Calculated properties

| Formula | Symmetry | Theory | Calculated band gap [eV] |
|---|---|---|---|
| PbLu<sub>2</sub>S<sub>4</sub> | Pnma | G0W0 with spin-orbit coupling | 2.90 |
| Sc<sub>2</sub>GeSe | I4<sub>1</sub>/amd | DFT-HSE06 | 0.00 |
| ordered Cd<sub>0.2</sub>Zn<sub>0.8</sub>O | I-4m2 | DD-r2SCANH with spin-orbit coupling | 2.33 |
| ordered Mg<sub>0.5</sub>Zn<sub>0.5</sub>Te<sub>0.5</sub>Se<sub>0.5</sub> | R3m | DD-RSH-CAM with spin-orbit coupling | 2.83 |